DFT results

Ga$_7$AlP$_8$ in F-43m, Ga-site Si (SiGa), crystallographic site 4a located at 0, 0, 0 / r2SCAN with HSE06 band edges / transition level above valence band (+1/0): 2.23 eV / transition level below conduction band (+1/0): 0.04 eV
baddeleyite-type hafnium dioxide, defect pair of H in an interstitial position and Hf-site W ($\mathrm{H_{i}}$–$\mathrm{W_{Hf}}$) / PBE0 (remark: some electrons of W_Hf–H_i(-2) may be the host's own; some electrons of W_Hf–H_i(-3) may be the host's own) / transition level above valence band (-2/-3): 5.60 eV
Sc3InS6 in R3, In on S's site, site 9b at 0.01 0.31 0.1 / r2SCAN with HSE06 band edges (remark: further charges may be stable) / transition level above valence band (+3/+2): 1.53 eV / transition level below conduction band (+3/+2): 0.87 eV / transition level above valence band (+2/+1): 1.58 eV / transition level below conduction band (+2/+1): 0.82 eV / transition level above valence band (+1/0): 2.38 eV / transition level below conduction band (+1/0): 0.03 eV
SrBiO$_2$Br in Cmcm, H in an interstitial position ($\mathrm{H_{i}}$) / r2SCAN with HSE06 band edges / transition level above valence band (+1/-1): 3.11 eV / transition level below conduction band (+1/-1): 1.14 eV